First-principles data

compound; space group; case; method; remark; result
ZrV2Te6; C2/m, No. 12; -; HSE06+D3(BJ); -; "density of states within about 0.2 eV of the Fermi level 0.303 states/eV per atom; spin polarisation near the Fermi level 15.06 %; largest spin moment on one atom 1.944 μB"
MgAgF4; P21/c; (001) surface, 5.4 Å film; LDA; -; density of states within about 0.2 eV of the Fermi level 0.848 states/eV per atom
Mn4ZnGaC2(11-20) surface; P-6m2, No. 187; 5.7 Å slab; HSE; -; "density of states within about 0.2 eV of the Fermi level 0.265 states/eV per atom; spin polarisation near the Fermi level -13.36 %; largest spin moment on one atom 3.304 μB"
Sc2HfRu3; P4/mmm, No. 123; -; WC; -; density of states within about 0.2 eV of the Fermi level 0.640 states/eV per atom
Zr2MoGe2; P4/mbm; -; vdW-DF3-opt2; -; density of states within about 0.2 eV of the Fermi level 0.346 states/eV per atom
Sr2CoPtO6; -; (100) film, about 8 Å thick, with S for the outermost O; GGA-PBEsol; -; "density of states within about 0.2 eV of the Fermi level 0.623 states/eV per atom; spin polarisation near the Fermi level -18.51 %; largest spin moment on one atom 2.233 μB"
Ir2CuZn; P4mm, No. 99; -; GGA-PBEsol; -; "density of states within about 0.2 eV of the Fermi level 0.724 states/eV per atom; mean Fermi velocity 3.585 10⁵ m/s; shear modulus (Hill average) 100.2 GPa; Young's modulus (Hill average) 260.9 GPa; elastic constant C11 425.8 GPa; elastic constant C12 127.9 GPa"
Sr2MgZn(11-20) surface; R3m, No. 160; 7.1 Å slab; r2SCAN+SOC; -; density of states within about 0.2 eV of the Fermi level 0.893 states/eV per atom
In6GaSn2; C2/m; (100) surface, 6.2 Å film; r²SCAN; doubtful; density of states within about 0.2 eV of the Fermi level 0.383 states/eV per atom
MnFeSn4; I422, No. 97; -; r²SCAN; -; "density of states within about 0.2 eV of the Fermi level 0.433 states/eV per atom; spin polarisation near the Fermi level -6.68 %; largest spin moment on one atom 3.026 μB"
Nb4Ru; C2/m, No. 12; -; r²SCAN; -; density of states within about 0.2 eV of the Fermi level 0.713 states/eV per atom
La2NiGa6(311) surface; Fm-3m, No. 225; 10.6 Å slab; r²SCAN; -; density of states within about 0.2 eV of the Fermi level 0.372 states/eV per atom
RhCo5Ni; R3m; (11-20) surface, 3.8 Å film; GGA-PBEsol; -; "density of states within about 0.2 eV of the Fermi level 1.502 states/eV per atom; spin polarisation near the Fermi level -62.44 %; largest spin moment on one atom 1.999 μB"
Mg4In3; P63/m; (0001) surface, 7.9 Å film; HISS; doubtful; density of states within about 0.2 eV of the Fermi level 0.323 states/eV per atom
CdSn4Se5; -; slab model of the (001) surface, parent-cubic {100} orientation, with a thickness of about 15 Å; LDA; -; density of states within about 0.2 eV of the Fermi level 0.150 states/eV per atom
YB2C(100) surface; Pbam, No. 55; 13.4 Å slab; HSE; -; density of states within about 0.2 eV of the Fermi level 0.146 states/eV per atom